| Formula | Space group | Method | Spin moment of Gd [μB] |
|---|---|---|---|
| lithium gadolinium fluoride (LiGdF4) | I4_1/a | optB88-vdW | 6.83 |